Simulation summary

At the PET-OMAD-S (machine-learned potential) level, the (010) face of InAl3AsBi3 in Cm (8.9 Å thin film) shows a surface energy of 0.38 J m⁻².

According to SCAN, magnesium acetylide in I4/mmm has a theoretical minimum vertical band gap of 3.853 eV.

According to DFT (PBE), ordered Sn0.125Ge0.125Si0.75O2 in Fmmm has a direction-averaged hole mass mh (harmonic mean) of 1.370 m_0 and an enthalpy of mixing ΔH_mix from the Pmmm end members GeSi3O8 and SnSi3O8 of -1.226 meV/atom.

According to DFT (PBE), a Cl dopant on a Te site (site 4 of 5) in ordered Cd0.6Hg0.4Te in Cm (substituted fraction x = 1/15) has a unit-cell edge length a of 8.169 Å, a length of lattice vector b of 4.714 Å, a c-axis lattice parameter of 19.40 Å, an average distance from the impurity site to the 4 nearest atoms of 3.116 Å and a volume change per atom of 1.195 %.